DFT results

When Ba3BN2I3 (No. 11) is calculated with r²SCAN+rVV10, the calculated band gap E_g is 2.9 eV.
When NaSrAs (No. 62) is calculated with GW (G0W0@r²SCAN), the calculated band gap E_g is 2.1 eV.
When PbSO3 (R3m) is calculated with r2SCAN meta-GGA, the calculated band gap E_g is 2.8 eV.
We ran HSE06 hybrid DFT on Li2SiF6 (lithium hexafluorosilicate) (No. 150) and found that its calculated band gap E_g is 11.0 eV.
We ran r2SCAN meta-GGA on Sr2CdAs2 (Cmc21) and found that its calculated band gap E_g is 1.0 eV.
We ran HSE06 hybrid DFT on Cs5AgCl4 (No. 123) and found that its calculated band gap E_g is 1.2 eV.
When Y6PdBr10 (No. 2) is calculated with r²SCAN+rVV10, the calculated band gap E_g is 0.4 eV.
We ran HSE06 hybrid DFT on YCr2Ga (No. 225) and found that its calculated band gap E_g is 0.9 eV.
When ScTaO4 (scandium tantalate) (No. 12) is calculated with HSE06 hybrid DFT, the calculated band gap E_g is 5.3 eV.
We ran HSE06 hybrid DFT on Ge2BrCl3 (Pc) and found that its calculated band gap E_g is 3.7 eV.
We ran r²SCAN+rVV10 on RbGeBr3 (rubidium germanium bromide) (No. 160) and found that its calculated band gap E_g is 0.9 eV. When RbGeBr3 (perovskite) is measured, the band gap is 2.74 eV.
We ran HSE06 hybrid DFT on TlLaCdSe3 (No. 160) and found that its calculated band gap E_g is 1.9 eV.